First-principles data

Formula; System; Method; Remark; Result
an isolated pair of neutral Mo and La atoms; lowest electronic state found, relative to the separate atoms; scalar-relativistic r2SCAN; "not checked against measurements; r2SCAN's free La atom has a configuration that isn't the lowest in CCSD(T)"; "interaction energy ΔE_int at 1.8 Å 2.015 eV; interaction energy ΔE_int at 2 Å -1.594 eV; interaction energy ΔE_int at 2.2 Å -2.494 eV"
two-atom system of uncharged Na and Cl in free space; lowest potential curve found, separated-atom asymptote set to zero; scalar-relativistic MP2; not checked against measurements; "interaction energy ΔE_int at 1.5 Å 5.249 eV; interaction energy ΔE_int at 1.6 Å 2.037 eV; interaction energy ΔE_int at 1.8 Å -1.787 eV; interaction energy ΔE_int at 2 Å -3.488 eV"